First-principles data

crystal; space group; case; theory; remark; result
zinc-blende GaAs; F-43m; O on As's site next to Si on As's site, charge -1, spin 1/2, about C1 symmetry; r²SCAN on HSE06 geometries; this charge is never the stable one; "net spin magnetization summed over all As sites 0.31 electrons; net spin magnetization summed over all Ga sites 0.60 electrons; net spin magnetization summed over all O sites 0.08 electrons; net spin magnetization summed over all Si sites 0.01 electrons"
wurtzite GaN; P63mc; As on N's site next to Fe on Ga's site, charge 0, spin 5/2, about C3v symmetry; HSE06; -; "net spin magnetization summed over all As sites 0.18 electrons; net spin magnetization summed over all Fe sites 4.00 electrons; net spin magnetization summed over all Ga sites 0.16 electrons; net spin magnetization summed over all N sites 0.66 electrons"